Simulation summary

RPBE predicts that Si on N's site in theta-TaN [P-6m2] (remark: not checked against measurements) has a lowest eigenvalue of the elastic dipole tensor (positive for lattice expansion) of 24.9 eV, a second-largest principal component of the elastic dipole tensor (positive if the defect expands the lattice) of 24.9 eV and a largest eigenvalue of the defect force-dipole tensor (positive when the defect expands the lattice) of 27.0 eV. DD-r²SCAN gives the point defect S_O in alpha-quartz SiO₂ (ground-state configuration in each charge state) (remark: the supercell may bias an open shell's anisotropy; not checked against measurements) a P_min (q = +1, EF at VBM), lowest principal value of the elastic dipole tensor Pij (P > 0 for expansion) of 0.0 eV, an elastic dipole tensor, middle principal component, q = +1, EF at VBM, positive if the defect expands the lattice of 1.4 eV and a highest elastic dipole principal value for the defect with charge +1, Fermi level at the top of the valence band (expansion positive) of 7.3 eV. HSE06 gives the F_O–N_O pair in rutile SnO₂ (ground-state configuration in each charge state) (remark: the supercell may bias an open shell's anisotropy; not checked against measurements) a P_min (q = +1, EF at VBM), lowest principal value of the elastic dipole tensor Pij (P > 0 for expansion) of -2.4 eV, an elastic dipole tensor, middle principal component, q = +1, EF at VBM, positive if the defect expands the lattice of 6.8 eV and a highest elastic dipole principal value for the defect with charge +1, Fermi level at the top of the valence band (expansion positive) of 11.0 eV. DD-r²SCAN predicts that the point defect N_O in sinoite (Si₂N₂O) (ground-state configuration in each charge state) (remark: not checked against measurements) has a P_min (q = -1, EF at VBM), lowest principal value of the elastic dipole tensor Pij (P > 0 for expansion) of 0.8 eV, an elastic dipole tensor, middle principal component, q = -1, EF at VBM, positive if the defect expands the lattice of 2.6 eV and a highest elastic dipole principal value for the defect with charge -1, Fermi level at the top of the valence band (expansion positive) of 10.5 eV. DD-r²SCAN gives Mg on Ga's site next to interstitial F in wurtzite GaN [P63mc] (in its lowest form at each charge) (remark: not checked against measurements) a P_min (q = -1, EF at VBM), lowest principal value of the elastic dipole tensor Pij (P > 0 for expansion) of 12.4 eV, an elastic dipole tensor, middle principal component, q = -1, EF at VBM, positive if the defect expands the lattice of 14.9 eV and a highest elastic dipole principal value for the defect with charge -1, Fermi level at the top of the valence band (expansion positive) of 20.1 eV. DD-r²SCAN predicts that the point defect Ca_Si in 4H-SiC (ground-state configuration in each charge state) (remark: the spin is unsure; not checked against measurements) has a minimum principal component of the elastic dipole tensor for q = 0 (positive = expansive) of 16.7 eV, an intermediate eigenvalue of the elastic dipole tensor in charge state 0 (positive for lattice expansion) of 21.1 eV and a highest principal component of the elastic dipole tensor, P_max (charge state 0, positive for expansion of the host) of 21.4 eV. HSE06 predicts that Hf on Ge's site in alpha-quartz GeO2 [P3121] (in its lowest form at each charge) (remark: the supercell may bias an open shell's anisotropy; not checked against measurements) has a P_min (q = +1, EF at VBM), lowest principal value of the elastic dipole tensor Pij (P > 0 for expansion) of 0.6 eV, an elastic dipole tensor, middle principal component, q = +1, EF at VBM, positive if the defect expands the lattice of 2.8 eV and a highest elastic dipole principal value for the defect with charge +1, Fermi level at the top of the valence band (expansion positive) of 7.7 eV. RPBE predicts that the Nb_Cu–V_Cu pair in Cu (in the lowest-energy configuration along its migration path) (remark: a rival form or path lies close; the same calculation in PBEsol missed its lab check) has a lowest eigenvalue of the elastic dipole tensor (positive for lattice expansion) of -0.4 eV, a second-largest principal component of the elastic dipole tensor (positive if the defect expands the lattice) of 2.4 eV and a largest eigenvalue of the defect force-dipole tensor (positive when the defect expands the lattice) of 3.5 eV. HSE06 gives the point defect As_O in baddeleyite-type HfO₂ (ground-state configuration in each charge state) (remark: not checked against measurements) a P_min (q = +1, EF at VBM), lowest principal value of the elastic dipole tensor Pij (P > 0 for expansion) of 6.2 eV, an elastic dipole tensor, middle principal component, q = +1, EF at VBM, positive if the defect expands the lattice of 14.3 eV and a highest elastic dipole principal value for the defect with charge +1, Fermi level at the top of the valence band (expansion positive) of 22.5 eV. PBEsol gives the point defect Cᵢ in zircon-type HfSiO₄ (in the lowest-energy configuration along its migration path) (remark: a rival form or path lies close; not checked against measurements) a P_min (q = -2, EF at VBM), lowest principal value of the elastic dipole tensor Pij (P > 0 for expansion) of 9.5 eV, an elastic dipole tensor, middle principal component, q = -2, EF at VBM, positive if the defect expands the lattice of 13.6 eV and a highest elastic dipole principal value for the defect with charge -2, Fermi level at the top of the valence band (expansion positive) of 20.8 eV. HSE06 gives the Zn_Si–V_Si pair in Si (ground-state configuration in each charge state) a P_min (q = -1, EF at VBM), lowest principal value of the elastic dipole tensor Pij (P > 0 for expansion) of -23.8 eV, an elastic dipole tensor, middle principal component, q = -1, EF at VBM, positive if the defect expands the lattice of -13.5 eV and a highest elastic dipole principal value for the defect with charge -1, Fermi level at the top of the valence band (expansion positive) of -6.2 eV. r²SCAN predicts that Ir on Ti's site in C54 TiSi2 [Fddd] (remark: not checked against measurements) has a lowest eigenvalue of the elastic dipole tensor (positive for lattice expansion) of -6.5 eV, a second-largest principal component of the elastic dipole tensor (positive if the defect expands the lattice) of -5.5 eV and a largest eigenvalue of the defect force-dipole tensor (positive when the defect expands the lattice) of -2.2 eV. r²SCAN predicts that the point defect Brᵢ in Ga1 In1 O4 Zn1 [P2/m, #10] (cation-ordered structure, lowest-energy configuration along the migration path) (remark: a rival form or path lies close; not checked against measurements) has a P_min (q = +1, EF at VBM), lowest principal value of the elastic dipole tensor Pij (P > 0 for expansion) of 21.2 eV, an elastic dipole tensor, middle principal component, q = +1, EF at VBM, positive if the defect expands the lattice of 28.8 eV and a highest elastic dipole principal value for the defect with charge +1, Fermi level at the top of the valence band (expansion positive) of 38.0 eV. DD-r²SCAN predicts that the V_P–Hᵢ pair in In1 P1 (ground-state configuration in each charge state) has a P_min (q = +2, EF at VBM), lowest principal value of the elastic dipole tensor Pij (P > 0 for expansion) of 4.7 eV, an elastic dipole tensor, middle principal component, q = +2, EF at VBM, positive if the defect expands the lattice of 5.9 eV and a highest elastic dipole principal value for the defect with charge +2, Fermi level at the top of the valence band (expansion positive) of 5.9 eV. PBEsol gives Ag on Ir's site next to a vacancy of Ir in fcc Ir [Fm-3m] (in the lowest form on its migration path) (remark: this method missed its lab check) a lowest eigenvalue of the elastic dipole tensor (positive for lattice expansion) of -8.8 eV, a second-largest principal component of the elastic dipole tensor (positive if the defect expands the lattice) of -7.0 eV and a largest eigenvalue of the defect force-dipole tensor (positive when the defect expands the lattice) of -5.9 eV. r²SCAN predicts that the point defect Rh_Hf in ordered Hf₀.₅Zr₀.₅O₂ [Pc, #7] (alloy with ordered site occupancies, energetically preferred defect structure taken separately for each charge) (remark: not checked against measurements) has a P_min (q = -1, EF at VBM), lowest principal value of the elastic dipole tensor Pij (P > 0 for expansion) of -1.4 eV, an elastic dipole tensor, middle principal component, q = -1, EF at VBM, positive if the defect expands the lattice of 0.4 eV and a highest elastic dipole principal value for the defect with charge -1, Fermi level at the top of the valence band (expansion positive) of 6.6 eV. DD-r²SCAN predicts that the Si_B–Hᵢ pair in cubic BN (ground-state configuration in each charge state) (remark: the pair may not be bound; not checked against measurements) has a P_min (q = +2, EF at VBM), lowest principal value of the elastic dipole tensor Pij (P > 0 for expansion) of 21.9 eV, an elastic dipole tensor, middle principal component, q = +2, EF at VBM, positive if the defect expands the lattice of 23.2 eV and a highest elastic dipole principal value for the defect with charge +2, Fermi level at the top of the valence band (expansion positive) of 42.6 eV. HSE06 predicts that the point defect Ag_Ga in monoclinic Ga₂O₃ (ground-state configuration in each charge state) (remark: the supercell may bias an open shell's anisotropy; not checked against measurements) has a P_min (q = +1, EF at VBM), lowest principal value of the elastic dipole tensor Pij (P > 0 for expansion) of 2.5 eV, an elastic dipole tensor, middle principal component, q = +1, EF at VBM, positive if the defect expands the lattice of 4.5 eV and a highest elastic dipole principal value for the defect with charge +1, Fermi level at the top of the valence band (expansion positive) of 9.8 eV. r²SCAN predicts that the V_As–V_Ga pair in As1 Ga1 (ground-state configuration in each charge state) has a P_min (q = -2, EF at VBM), lowest principal value of the elastic dipole tensor Pij (P > 0 for expansion) of -17.9 eV, an elastic dipole tensor, middle principal component, q = -2, EF at VBM, positive if the defect expands the lattice of -8.8 eV and a highest elastic dipole principal value for the defect with charge -2, Fermi level at the top of the valence band (expansion positive) of -7.1 eV. DD-r²SCAN predicts that the V_Al–Hᵢ pair in Al1 N1 (ground-state configuration in each charge state) (remark: not checked against measurements) has a P_min (q = -1, EF at VBM), lowest principal value of the elastic dipole tensor Pij (P > 0 for expansion) of -3.8 eV, an elastic dipole tensor, middle principal component, q = -1, EF at VBM, positive if the defect expands the lattice of 8.5 eV and a highest elastic dipole principal value for the defect with charge -1, Fermi level at the top of the valence band (expansion positive) of 10.2 eV. DD-r²SCAN predicts that F on O's site in ZrSiO4 [I41/amd] (in its lowest form at each charge) (remark: not checked against measurements) has a P_min (q = +1, EF at VBM), lowest principal value of the elastic dipole tensor Pij (P > 0 for expansion) of -1.2 eV, an elastic dipole tensor, middle principal component, q = +1, EF at VBM, positive if the defect expands the lattice of 1.0 eV and a highest elastic dipole principal value for the defect with charge +1, Fermi level at the top of the valence band (expansion positive) of 4.9 eV. HSE06 predicts that the Cu_Zn–V_Zn pair in O1 Zn1 (in the lowest-energy configuration along its migration path) (remark: a rival form or path lies close; the supercell may bias an open shell's anisotropy; not checked against measurements) has a P_min (q = -2, EF at VBM), lowest principal value of the elastic dipole tensor Pij (P > 0 for expansion) of 0.2 eV, an elastic dipole tensor, middle principal component, q = -2, EF at VBM, positive if the defect expands the lattice of 2.3 eV and a highest elastic dipole principal value for the defect with charge -2, Fermi level at the top of the valence band (expansion positive) of 3.1 eV. HSE06 predicts that F on O's site next to F on O's site in alpha-Al2O3 [R-3c] (in its lowest form at each charge) (remark: not checked against measurements) has a minimum principal component of the elastic dipole tensor for q = 0 (positive = expansive) of 9.5 eV, an intermediate eigenvalue of the elastic dipole tensor in charge state 0 (positive for lattice expansion) of 17.4 eV and a highest principal component of the elastic dipole tensor, P_max (charge state 0, positive for expansion of the host) of 25.0 eV. DD-r²SCAN predicts that the point defect Ta_Si in zinc-blende Si₀.₅Ge₀.₅ [F-43m, #216] (alloy with ordered site occupancies, energetically preferred defect structure taken separately for each charge) (remark: not checked against measurements) has a P_min (q = +1, EF at VBM), lowest principal value of the elastic dipole tensor Pij (P > 0 for expansion) of -11.3 eV, an elastic dipole tensor, middle principal component, q = +1, EF at VBM, positive if the defect expands the lattice of 0.0 eV and a highest elastic dipole principal value for the defect with charge +1, Fermi level at the top of the valence band (expansion positive) of 7.7 eV.